Computed values

Compound	Symmetry	System	Functional	Remark	Isotropic ¹¹⁵In hyperfine coupling a [MHz]	Axial ¹¹⁵In hyperfine coupling b (A∥ = a + 2b) [MHz]
bixbyite In2O3	Ia-3, No. 206	Zn at the In position, charge +1, spin 1, on the In site with 6 O at a mean 2.19 Å, about C2 symmetry, nucleus: In with 6 O at 2.15 to 2.26 Å, 2.26 Å from the atom with the most spin, mean of 2 alike	PBEsol on HSE06 geometries	a lower, rearranged state exists; the isotropic part lacks core polarization	-36.5	-0.86